Simulation summary

| Compound | Symmetry | Functional | Mass density [g/cm³] | E_hull (compound itself excluded from the hull) [meV/atom] | Energy of cohesion [eV atom⁻¹] |
|---|---|---|---|---|---|
| RbMgSF | #156 | r²SCAN | 2.84 | 47 | 3.91 |